DFT results

| crystal | case | method | remark | result |
|---|---|---|---|---|
| Si–Si bond rupture in aqueous medium with NH₂O⁻ as the etching species (silicon represented by the cluster SiHF₂–SiH₃) | 3 additional explicit water molecules, 1 M etchant, associative mechanism | PBE0-D3(BJ)/SMD//B3LYP-D4 | this method missed its lab check | free-energy difference at 25 °C (first intermediate, an adduct, minus separated reactants) -55.9 kJ mol⁻¹; G_rel of intermediate 2 (adduct, 25 °C, reference: reactants at infinite separation) -5.4 kJ mol⁻¹; G(INT3, adduct) − G(separated reactants) at 25 °C -27.1 kJ mol⁻¹; Gibbs energy of the fourth transition state relative to the separated reactants (Si-Si breaks, 25 °C) -13.4 kJ/mol; relative Gibbs energy of intermediate 4 with respect to the separated reactants, with the bond broken and a new group attached to the center, at 25 °C -48.6 kJ mol⁻¹; ΔG (separated reactants → TS5, H transfer, T = 25 °C) -48.0 kJ mol⁻¹ |
| the aqueous cleavage of the B-N bond of B(OH)2-NHBH2 (a cluster model of boron nitride) by water (helped by H3PO4) | 3 further explicit waters, etchant at 1 mol/L, associative path | ωB97M-V/C-PCM//B3LYP-D4 | this method missed its lab check | free-energy difference at 25 °C (first intermediate, an adduct, minus separated reactants) 65.0 kJ mol⁻¹ |
| aqueous cleavage of the Si-N bond of SiCl(OH)2-NHSiH3 (a cluster model of nitride with leftover Cl) by F⁻ | 3 additional explicit water molecules, 1 M etchant, associative mechanism | PBE0-D3(BJ)/SMD//B3LYP-D4 | this method missed its lab check | free-energy difference at 25 °C (first intermediate, an adduct, minus separated reactants) -8.7 kJ mol⁻¹; G_rel of the 2nd TS (H transfer, 25 °C, reference: reactants at infinite separation) 55.7 kJ mol⁻¹; G_rel of intermediate 2 (adduct, 25 °C, reference: reactants at infinite separation) 50.6 kJ mol⁻¹; Gibbs free energy of TS3 (Si-N bond cleavage) relative to the separated reactants at 25 °C 61.4 kJ mol⁻¹ |